Calculated properties

When tetragonal (P42/nmc) ZrO2 with Sn on 6.25% of the cation sites (clamped to the polar phase's (111) plane at -2% biaxial strain, in its own lowest orientation, one quasi-random Zr30Sn2O64 cell) is calculated with HSE06 on r2SCAN+rVV10 geometries (remark: not checked against measurements), the energy of the highest filled state with respect to the polar Pca2_1 film's, with the anions as the alignment reference is -0.10 eV and the conduction-band offset relative to the polar Pca21 film (anion-aligned) is 0.21 eV.
We ran HSE06 on r2SCAN+rVV10 geometries on tetragonal (P42/nmc) Hf0.5Zr0.5O2 with Al on 6.25% of the cation sites and Ta on 6.25% of the cation sites (clamped to the polar phase's (001) plane at 0% biaxial strain, in its own lowest orientation, one quasi-random Hf14Zr14Al2Ta2O64 cell) (remark: not checked against measurements; the tetragonal cell is distorted, and is tetragonal only on average) and found that its energy of the highest filled state with respect to the polar Pca2_1 film's, with the anions as the alignment reference is -0.15 eV and its conduction-band offset relative to the polar Pca21 film (anion-aligned) is -0.07 eV.
When Sn-doped tetragonal Hf0.5Zr0.5O2 (P42/nmc) with 6.25% of the cation sites substituted (on a (111) polar-phase template at -2% epitaxial strain, in its own energetically favored orientation, one Hf15Zr15Sn2O64 quasirandom configuration) is calculated with HSE06 on r2SCAN+rVV10 geometries (remark: not checked against measurements; the tetragonal cell is distorted, and is tetragonal only on average), the energy of the highest filled state with respect to the polar Pca2_1 film's, with the anions as the alignment reference is -0.11 eV and the conduction-band offset relative to the polar Pca21 film (anion-aligned) is -0.06 eV.
When monoclinic (P21/c) ZrO2 with Gd on 12.5% of the cation sites and compensating vacancies on 3.12% of the O sites (clamped to the polar phase's (001) plane at 0% biaxial strain, in its own lowest orientation, one quasi-random Zr28Gd4O62 cell) is calculated with HSE06 on r2SCAN+rVV10 geometries (remark: not checked against measurements; a more distorted form of the stress-free polar phase is lower; 4f levels left out), the energy of the highest filled state with respect to the polar Pca2_1 film's, with the anions as the alignment reference is -0.09 eV and the conduction-band offset relative to the polar Pca21 film (anion-aligned) is 0.02 eV.
We ran HSE06 on r2SCAN+rVV10 geometries on the tetragonal (P42/nmc) phase of ZrO2 doped with La on 12.5% of cation sites, with 3.12% of the O sites vacant for charge compensation (on a (001) polar-phase template at +2% epitaxial strain, in its own energetically favored orientation, one Zr28La4O62 quasirandom configuration) (remark: not checked against measurements; the polar phase is strongly distorted; the tetragonal cell is distorted, and is tetragonal only on average) and found that its energy of the highest filled state with respect to the polar Pca2_1 film's, with the anions as the alignment reference is -0.05 eV and its conduction-band offset relative to the polar Pca21 film (anion-aligned) is 0.06 eV.